Formula	Case	Method	Remark	Initial-state Ga 1s binding energy relative to the average for gallium in the defect-free film [eV]	Initial-state gallium 1s core-electron binding energy minus that of the same atom without the defect [eV]
amorphous InGaZnO4 (cooled at 270 K/ps)	Ga atom (bonded to 4 O; 3.84 Å from the defect) at interstitial H (charge -1; as a hydroxyl; nearest metals Zn at 2.5 Å, In at 2.7 Å, Ga at 2.9 Å, In at 3.0 Å and In at 3.0 Å)	r²SCAN	not checked against measurements; a learned potential made the glass; it may ionize in a larger cell; metals trap two of the electrons, and in HSE06 such forms are almost never as stable as charge +1; without the cell's charged background, about 0.2 eV higher per unit of positive charge; with the core hole its sign may differ	-0.18	-0.04
amorphous Ga2O3	Ga atom (bonded to 5 O; to 4 O without the defect; 2.90 Å from the defect) at an O vacancy (charge +2; the missing O was bonded to 3 Ga; nearest metals Ga at 1.9 Å, Ga at 2.0 Å, Ga at 2.1 Å, Ga at 2.7 Å and Ga at 2.9 Å)	r²SCAN	not checked against measurements; a learned potential made the glass; without the cell's charged background, about 0.2 eV higher per unit of positive charge; with the core hole its sign may differ	-0.05	-0.21
amorphous In-Ga-Zn oxide (In:Ga:Zn = 4:2:3)	Ga atom (bonded to 4 O; 2.96 Å from the defect) at interstitial H (charge +1; as a hydroxyl; nearest metals Zn at 2.4 Å, In at 2.5 Å, Zn at 2.6 Å, In at 2.7 Å and Ga at 3.0 Å)	r²SCAN	not checked against measurements; a learned potential made the glass; without the cell's charged background, about 0.2 eV higher per unit of positive charge; with the core hole its sign may differ	0.03	0.09
a-GaZnO (Ga:Zn = 5:1)	Ga atom (bonded to 5 O; 3.78 Å from the defect) at interstitial H (charge -1; as H on metal; nearest metals Ga at 1.5 Å, Ga at 1.8 Å, Ga at 3.0 Å, Ga at 3.1 Å and Ga at 3.2 Å)	r²SCAN	not checked against measurements; a learned potential made the glass; usually not the lowest form at this charge; without the cell's charged background, about 0.2 eV higher per unit of positive charge; with the core hole its sign may differ	-0.29	-0.09
a-InGaO (In:Ga = 3:1)	Ga atom (neighbours O at 1.82, 1.83 and 1.83 Å; H at 1.54 Å; nearest metal Ga at 2.87 Å; 1.54 Å from the defect) at an O vacancy holding two H (charge 0; as two H on metals; the missing O was bonded to 1 In and 2 Ga; nearest metals Ga at 1.9 Å, Ga at 2.0 Å, In at 2.3 Å, In at 3.2 Å and Ga at 3.2 Å)	r²SCAN	not checked against measurements; a learned potential made the glass; with the core hole its sign may differ	0.34	0.33
a-InGaO (In:Ga = 1:1)	Ga atom (bonded to 4 O; 2.74 Å from the defect) at interstitial H (charge +1; as a hydroxyl; nearest metals Ga at 2.5 Å, Ga at 2.7 Å, In at 2.7 Å, In at 2.7 Å and Ga at 2.8 Å)	r²SCAN	not checked against measurements; a learned potential made the glass; without the cell's charged background, about 0.2 eV higher per unit of positive charge; with the core hole its sign may differ	0.24	0.09
amorphous oxide with a metal composition of In:Ga:Zn = 2:1:1	Ga atom (with a share of the trapped electrons; neighbours O at 1.88, 1.92 and 1.98 Å; nearest metal In at 2.69 Å; 1.51 Å from the defect) at an O vacancy (charge 0; the missing O was bonded to 1 In, 1 Ga and 1 Zn; nearest metals Ga at 1.5 Å, In at 1.9 Å, Zn at 2.5 Å, Ga at 3.4 Å and Zn at 3.5 Å)	r²SCAN	not checked against measurements; a learned potential made the glass; with the core hole its sign may differ	0.12	0.15
a-GaZnO (Ga:Zn = 1:2)	Ga atom (bonded to 4 O; 3.87 Å from the defect) at an O vacancy (charge +2; the missing O was bonded to 2 Ga and 2 Zn; nearest metals Ga at 2.1 Å, Zn at 2.4 Å, Zn at 2.8 Å, Ga at 3.0 Å and Zn at 3.4 Å)	r²SCAN	not checked against measurements; a learned potential made the glass; includes a lasting rearrangement of the glass; without the cell's charged background, about 0.2 eV higher per unit of positive charge; with the core hole its sign may differ	0.15	0.05
a-GaZnO (Ga:Zn = 1:1)	Ga atom (with a share of the trapped electrons; neighbours O at 1.89, 2.01 and 2.05 Å; nearest metal Zn at 2.41 Å; 2.92 Å from the defect) at interstitial H (charge -1; as a hydroxyl; nearest metals Ga at 2.4 Å, Zn at 2.4 Å, Ga at 2.7 Å, Ga at 2.8 Å and Ga at 2.8 Å)	r²SCAN	not checked against measurements; a learned potential made the glass; metals trap two of the electrons, and in HSE06 such forms are almost never as stable as charge +1; includes a lasting rearrangement of the glass; without the cell's charged background, about 0.2 eV higher per unit of positive charge; with the core hole its sign may differ	-0.25	-0.33
amorphous In-Ga-Zn oxide (In:Ga:Zn = 4:1:1)	Ga atom (bonded to 4 O; 3.29 Å from the defect) at interstitial H (charge -1; as H on metal; nearest metals In at 1.8 Å, In at 1.9 Å, Zn at 3.1 Å, In at 3.3 Å and Ga at 3.3 Å)	r²SCAN	not checked against measurements; a learned potential made the glass; usually not the lowest form at this charge; without the cell's charged background, about 0.2 eV higher per unit of positive charge; with the core hole its sign may differ	-0.31	-0.01
a-InGaO (In:Ga = 1:2)	Ga atom (bonded to 4 O; 2.23 Å from the defect) at an O vacancy (charge +2; the missing O was bonded to 1 In and 2 Ga; nearest metals Ga at 2.1 Å, In at 2.1 Å, Ga at 2.2 Å, Ga at 2.6 Å and Ga at 3.4 Å)	r²SCAN	not checked against measurements; a learned potential made the glass; includes a lasting rearrangement of the glass; without the cell's charged background, about 0.2 eV higher per unit of positive charge; with the core hole its sign may differ	0.28	0.04
amorphous In-Ga-Zn oxide (In:Ga:Zn = 1:1:2)	Ga atom (bonded to 4 O; 3.45 Å from the defect) at an O vacancy holding two H (charge +2; as one H on metal and a hydroxyl; the missing O was bonded to 2 In and 2 Zn; nearest metals Zn at 1.8 Å, In at 2.1 Å, In at 2.4 Å, Zn at 3.0 Å and Ga at 3.4 Å)	r²SCAN	not checked against measurements; a learned potential made the glass; without the cell's charged background, about 0.2 eV higher per unit of positive charge; with the core hole its sign may differ	0.28	0.16